{"compound": "Rb2CaIrO6", "space_group": "Fm-3m", "method": "r²SCAN", "ΔEf [eV/atom]": -1.55}
{"compound": "Hf3SnC2", "space_group": "P63/mmc", "method": "r²SCAN", "centroid of the occupied C 2p PDOS (EF = 0) [eV]": -3.73}
{"compound": "tetragonal LaMg9Rh2", "space_group": "I41/amd", "method": "r²SCAN", "bare Drude plasma energy [eV]": 2.80, "lowest plasmon frequency [eV]": 11.27, "−ε′/ε″ (633 nm)": 0.54, "solar absorptivity of the opaque material [%]": 32, "T_vis of a 10 nm film [%]": 28, "spectral extent of optical hyperbolicity [eV]": 0.00}
{"compound": "monoclinic HgSn3SbP", "space_group": "P21/m", "system": "121Sb Mössbauer spectrum", "method": "r2SCAN+rVV10", "Sb IS vs. InSb [mm/s]": -1.31, "Sb Mössbauer quadrupole coupling constant e²qQ [mm/s]": -0.49, "EFG Vzz (Sb) [×10²¹ V/m²]": 1.12, "Sb-site field-gradient asymmetry parameter": 0.09}
{"compound": "LaAs2", "space_group": "I41/amd", "method": "r²SCAN", "calculated band gap [eV]": 0.00}
{"compound": "rhombohedral CaHfAsP", "space_group": "R3m", "method": "r²SCAN", "worst-axis resistivity scaling figure of merit ρ0 × λ [×10⁻¹⁶ Ω m²]": 90.9}
{"compound": "tetragonal ordered RhIn0.25Ga0.75", "space_group": "I4/mmm", "method": "r²SCAN", "electron occupation of the 4d subshell per rhodium atom": 8.4, "centroid of the occupied Rh 4d PDOS (EF = 0) [eV]": -2.88, "electron occupation of the 5s subshell per indium atom": 0.9, "centroid of the occupied In 5s PDOS (EF = 0) [eV]": -7.43, "electron occupation of the 5p subshell per indium atom": 2.0, "centroid of the occupied In 5p PDOS (EF = 0) [eV]": -4.69}
{"compound": "LiCa3SbO6", "space_group": "R-3c", "method": "r²SCAN", "calculated band gap [eV]": 4.46}